Calculated properties

| crystal | system | functional | remark | surface stress component parallel to the 10.26 Å lattice vector (positive = tensile) [N/m] | τ_⊥ (surface stress normal to the 10.26 Å cell edge, tension positive) [N/m] | abs. shear surface stress (along the 10.26 Å cell axis) [N/m] |
|---|---|---|---|---|---|---|
| M-phase (P21/c) ZrO2 (010) film with 6 layers of metal ions and vacuum on both sides | p(2×1) cell, clean slab | r²SCAN+rVV10 | not checked against measurements | 0.88 | 4.65 | 0.49 |